DFT results

[hybrid DFT (HSE06)] monoclinic Pd₈Cu₃ in C2/m, (001)-oriented surface, film thickness 9.4 Å: N(E) within ~0.2 eV of E_F = 0.692 states/eV per atom
[HSEsol] monoclinic W₂CoRuCu₃Ni in C2/m (remark: doubtful): volume per atom = 12.6 A^3/atom
[MACE-MPA-0 (machine-learned potential)] trigonal MnPt₂Ni₉ in P-3m1: volume per atom = 12.0 A^3/atom
[DFT (r2SCAN)] SrPt2GaAl in I-4m2, Au substituting for Pt, 1 in 10: unit-cell parameter a = 4.252 angstrom, lattice parameter c = 11.12 angstrom, mean distance between the dopant and its 5 nearest neighbours = 2.668 angstrom, atomic volume change ΔΩ/Ω_0 = 0.899 %
[MACE-MPA-0+D3(BJ) (machine-learned potential)] rhombohedral HfSeHBr in R3m, 2D sheet, 1L nanosheet: E_form = -1.22 eV/atom
[r2SCAN+D3(BJ)] hexagonal HfN in P6₃/mmc, (10-10)-oriented surface, film thickness 13.5 Å: N(E) within ~0.2 eV of E_F = 0.316 states/eV per atom
[mBEEF] orthorhombic KSr₂BiO₅ in Immm (remark: doubtful: it includes the strain energy of another functional's geometry): E_form = -2.14 eV/atom
[DD-RSH-CAM] monoclinic Sr₂ScBiO₆ in P2₁/c: theoretical max. energy gap near E_F = 5.052 eV, theoretical energy of the lowest unoccupied state relative to the highest occupied state = 5.052 eV
[BEEF-vdW] RhPd₄Ni₄, (100) slab, thickness t ≈ 8 Å (ordered-cell indices), Au substitution at the outermost Ni sites: work function Φ = 5.30 eV
[hybrid DFT (HSE06)] monoclinic VTaO₄ in P2₁/c, (010)-oriented surface, film thickness 4.7 Å: mean NN distance = 1.876 angstrom, height difference between the highest and lowest nuclei in the film = 4.417 angstrom, minimum interatomic distance = 1.837 angstrom
[BEEF-vdW] orthorhombic Y₃ZnN in Pnma, Ga substitutional on Zn, 1/8 substitution (remark: doubtful: the average over energy may be far from the value at the Fermi level itself, and can even change the other way): N(E) within ~0.4 eV of E_F = 0.402 states/eV per atom
[DFT (PBEsol)] rhombohedral CdCN₂ in R-3m, Hf substitutional on Cd, 1/8 substitution: substitutional energy = -1.49 eV
[hybrid DFT (HSE06)] trigonal UBi₂O₆ in P-3m1, (11-20)-oriented surface, film thickness 7.8 Å: E_vac − E_VBM = 5.95 eV
[rVV10] monoclinic InGa₅Se₂S₄ in Cm, 2D sheet, 1L nanosheet: energy of cleavage = 0.33 J m-2
[r2SCAN+rVV10] orthorhombic LaYNi₂Ge₄ in Amm2, (110)-oriented surface, film thickness 5.9 Å: N(E) within ~0.2 eV of E_F = 0.452 states/eV per atom
[PET-OMAD-S+D3(BJ) (machine-learned potential)] triclinic AgAuAl₂STe₃ in P1 (remark: doubtful: the cell and its end members may not have kept one structure): energy relative to the composition-weighted average of Ag₂Al₂STe₃ and Au₂Al₂STe₃ in their P1 forms = 9.741 meV atom⁻¹
[rVV10] tetragonal UIr₂Si₂ in P4/nmm (remark: not the ground state): magnetization M = 0.23 μB/atom
[HSE12] SrGa2B2O7 in Cmcm: theoretical max. energy gap near E_F = 6.568 eV, theoretical energy of the lowest unoccupied state relative to the highest occupied state = 6.568 eV
[DFT (r2SCAN)] RuAsO4 in I41md, N substituting for O (next to 2 As and 1 Ru), 1 in 16: substitutional energy = 2.58 eV
[PET-OMat-S (machine-learned potential)] delta-Sb₂Te, Co substitutional on Sb (site 3 of 3), 1/24 substitution (remark: doubtful: it includes the strain energy of another functional's geometry): substitutional energy = 1.46 eV
[MACE-MPA-0 (machine-learned potential)] rhombohedral Li₃CuCl₄ in R3m, neutral Li vacancy (site 3 of 3), 32-atom host supercell, chemical potentials taken from the elemental phases: formation energy E_f = 2.92 eV
[hybrid DFT (HSE06)] tetragonal Cu₂ZnSnS₄ in I-42m, Sc substitutional on Sn, 1/5 substitution (remark: doubtful: a missing or small moment may come from starting with too little spin, or none): theoretical max. energy gap near E_F = 1.452 eV, theoretical energy of the lowest unoccupied state relative to the highest occupied state = 0.000 eV
[hybrid DFT (HSE06)] monoclinic FeCo₂Pt₅Ni₂ in P2/m, (110)-oriented surface, film thickness 4.6 Å: theoretical bandgap energy = 0.00 eV
[HSEsol+SOC] tetragonal K₄OBr₂ in I4/mmm, (100)-oriented surface, film thickness 7.7 Å (remark: doubtful: it includes the strain energy of another functional's geometry): surface energy per unit area = 0.21 J m-2
[hybrid DFT (HSE06)] hexagonal Sc₃Ir₂In₃ in P-62m, (10-10)-oriented surface, film thickness 19.2 Å: theoretical bandgap energy = 0.00 eV
[DFT (PBEsol)] tetragonal Co₈In in I4/mmm: polycrystalline shear wave velocity = 3.067 km/s, Debye temperature Θ_D from the average sound velocity = 454.2 K
[PBEsol+SOC] Co₂Pt, (110) slab, around 7 Å thick, {100} surface in the parent cubic setting, substitutional Ni on the outermost Co sites: magnetization M = 0.91 μB/atom
[DFT (PBEsol)] orthorhombic ordered NbAs₀.₂₅P₀.₇₅ in Pmm2, neutral As vacancy (site 1 of 2), 32-atom host supercell, chemical potentials taken from the elemental phases (remark: doubtful): formation energy E_f = 3.81 eV
[hybrid DFT (HSE06)] monoclinic ordered In₀.₂Al₀.₈As₀.₆Sb₀.₄ in Cm, (010)-oriented surface, film thickness 8.4 Å: mean NN distance = 2.503 angstrom, height difference between the highest and lowest nuclei in the film = 7.115 angstrom, minimum interatomic distance = 2.420 angstrom
[DFT (r2SCAN)] monoclinic RbNaCdO₂ in C2/c, (001)-oriented surface, film thickness 7.2 Å: EA = 2.10 eV
[DFT (PBEsol)] monoclinic Ti₆CoCu₅ in C2/m: minimum interatomic distance = 2.487 angstrom
[vdW-DF2] trigonal Mg₃Nb₆O₁₁ in P-3m1, W substitutional on Mg (6-fold site), 1/6 substitution: total magnetic moment per cell = 1.997 μB, largest local spin magnetic moment μ_spin = 1.220 μB